DFT results

beta-Si3N4, carbon-germanium pair (C(N)–Ge(Si)), charge 0, spin 1/2, on the N site with 3 Si at a mean 1.73 Å, about Cs symmetry, nucleus: N with 3 Si at 1.74 to 1.75 Å, 2.84 Å from the atom with the most spin, mean of 2 alike | HSE | net p spin on the atom (in its PAW sphere) 0.043 electrons
alpha-quartz SiO2, gallium-nitrogen pair (Ga(Si)–N(O)), charge 0, spin 1, about C1 symmetry, nucleus: O with 2 Si at 1.59 to 1.62 Å, 2.67 Å from the atom with the most spin | HSE | net p spin on the atom (in its PAW sphere) 0.033 electrons